At the HSE06 hybrid DFT level, Rh-site Pt in RhScTe in F-43m, #216 (1/8 substitution) shows a calculated largest gap near E_F of 0.490 eV and a calculated energy gap between occupied and unoccupied states of 0.000 eV. According to HSE06 hybrid DFT, LiNbRhIn in F-43m has an a-axis length of 6.284 Å, a calculated density of 8.500 g/cm^3, an average nearest-neighbor distance of 2.721 Å and a Li–neighbour distance averaged over the 8 closest atoms of 2.721 Å. At the r2SCAN meta-GGA level, CsI3Zn in C2/m, #12 shows an enthalpy of formation of -1.31 eV/atom. At the DFT (PBEsol) level, Ni substituting for Zn (site 1 of 3) in EuZn11 in I41/amd (1 in 22) shows a ΔE_sub of -0.01 eV.